| Compound | Space group | System | Method | Remark | Result |
|---|---|---|---|---|---|
| amorphous form of InGaZnO₄ | - | O atom (bonded to 1 In, 1 Ga and 2 Zn; 3.05 Å from the defect) at interstitial H (charge -1; as H on metal; nearest metals Zn at 1.6 Å, In at 1.9 Å, Zn at 2.6 Å, Ga at 3.0 Å and In at 3.3 Å) | LAK on r2SCAN geometries | such values missed their lab check; a learned potential made the glass; usually not the lowest form at this charge | quadrupole coupling C_Q of ¹⁷O -1.19 MHz |
| Pca2₁ HfO₂ with 6.25% Ca on cation sites, compensated by vacancies on 3.12% of O sites | - | (001) film at +2% biaxial strain, one quasi-random Hf30Ca2O62 cell, single domain, axis 1 the long one and 3 along the polarization as counted from fluorite | r²SCAN | not checked against measurements | piezoelectric constant e33 -1.86 C/m²; piezoelectric constant e31 -3.24 C/m²; piezoelectric constant e32 -2.02 C/m²; piezoelectric constant e15 -0.69 C/m²; piezoelectric constant e24 0.25 C/m² |
| TiN | Fm-3m | free-standing 0.79 nm diameter [111] nanowire, 38 atoms per repeat, as Ti19N19 | RPBE on rescaled r2SCAN geometries | not checked against measurements | excess energy over the bulk crystal (0 K) 0.772 eV/atom; excess energy per nominal surface area (0 K) 2.53 J/m² |
| initially bare Si0.5Ge0.5(100), with buckled dimers (p(2×2)), after adsorbing 3.3 HCl per nm² | - | 1.23 nm² cell | rev-vdW-DF2//r2SCAN+rVV10 | one random arrangement of the alloy; r2SCAN+rVV10 missed its lab check on level shifts | shift of the vacuum level from the unmodified surface (against the potential deep in the slab) 0.43 eV |
| H-covered Ge(110) surface, apart from the reacting sites | - | reaction Si2H6(g) → SiH3* + SiH3* (dissociative adsorption) at two bonded surface atoms (bare Ge and bare Ge), 1.36 nm² cell | rev-vdW-DF2//r2SCAN+rVV10 | not checked against measurements | adsorption energy before reaction (negative if bound) -0.35 eV; reaction energy (from the separated reactants to the product) -1.57 eV |
| SiI₃OCH₃(ads) → SiI₂OCH₃(ads) + I(ads) on Si-terminated TaSi₂(10-12) | - | - | harmonic transition-state theory on RPBE//rev-vdW-DF2 | the surface itself rearranges | log10 of the backward rate constant in s⁻¹ (300 °C, per site at unit coverages) 0.4 |
| SiH₃Cl(ads) on HfSi(210) (Si-term., b < c < a) | - | - | optB88-vdW//rev-vdW-DF2 | the same calculation in rev-vdW-DF2 missed its lab check | adsorption energy (negative if bound) -1.49 eV; formation energy (against SiH4(g), HCl(g) and H2(g)) -2.28 eV |
| amorphous In-Ga-Zn-O (In:Ga:Zn = 2:2:1) | - | In atom (bonded to 6 O; to 5 O without the defect; 3.78 Å from the defect) at interstitial H (charge +1; as a hydroxyl; nearest metals Ga at 2.4 Å, In at 2.6 Å, In at 2.7 Å, In at 3.0 Å and Ga at 3.3 Å) | r²SCAN | not checked against measurements; a learned potential made the glass; includes a lasting rearrangement of the glass; without the cell's charged background, about 0.2 eV higher per unit of positive charge; with the core hole its sign may differ | initial-state In 1s binding-energy shift (relative to its element's mean in the defect-free film) 0.20 eV; initial-state In 1s binding-energy shift (relative to the same atom without the defect) 0.05 eV |